Calculated properties

crystal & space group & system & method & remark & result \\
\hline
amorphous Ga$_2$O$_3$ (a-Ga$_2$O$_3$) & - & O atom (neighbours Ga at 1.87 Å (which has 4 O), Ga at 1.91 Å (4 O), Ga at 1.93 Å (5 O); 2.3 Å from the defect) at an O vacancy (charge +2; the missing O was bonded to 3 Ga; nearest metals Ga at 2.0 Å, Ga at 2.1 Å, Ga at 2.7 Å, Ga at 3.0 Å and Ga at 3.0 Å), 1 eV broadening, energy scale calibrated to ZnO's measured peak & r2SCAN with half a core hole & such values missed their lab check; a learned potential made the glass & rising-edge energy at 0.25 Mb in the O K-edge absorption spectrum 533.13 eV; centre of gravity of the oxygen K-edge X-ray absorption spectrum over 528–548 eV 539.14 eV; location of the 1st of 3 maxima in the O K-edge absorption cross-section 534.7 eV; position of the 2nd of 3 oxygen K-edge absorption peaks 537.2 eV; O K-edge XANES peak position (peak 3 of 3) 543.4 eV \\
HfSiO4 & I41/amd & B on Si's site, charge +1, spin 1, about C2v symmetry, nucleus: O with 1 B at 1.55 Å and 2 Hf at 2.32 to 2.46 Å, with the most spin, mean of 2 alike & hybrid DFT (HSE06) & a lower, rearranged state exists & principal component of A(¹⁷O) with the smallest absolute value 37.7 MHz; ¹⁷O A-tensor eigenvalue of intermediate magnitude 37.9 MHz; ¹⁷O A-tensor eigenvalue of largest magnitude -154 MHz; A$_{iso}$^core(¹⁷O) 54.1 MHz \\
the gas-phase reaction PbEt2 → PbEt + Et & - & - & a collision-limit estimate on PBE0-D3(BJ) & not checked against measurements & log10 of an upper bound on the high-pressure rate constant in s⁻¹ at 200 °C 2.3; log10 of an upper bound on the high-pressure rate constant in s⁻¹ at 300 °C 5.3; log10 of an upper bound on the high-pressure rate constant in s⁻¹ at 400 °C 7.5 \\
N_O in low-density a-InGaZnO$_4$ (5.24 g/cm³) & - & at an O site originally bonded to Ga at 1.86 Å, Ga at 1.90 Å, Zn at 2.03 Å, Zn at 2.27 Å, Fermi level at the conduction band minimum, against ½N2 and ½O2 & DFT (r2SCAN) & a learned potential made the glass; not checked against measurements, and a related check on crystals missed; one site in one model & formation energy of the defect in the -1 charge state 3.56 eV \\